Computed values

GaBN2 (P3m1) / DFT (LDA) / hole effective mass (harmonic mean over directions) 0.719 m_e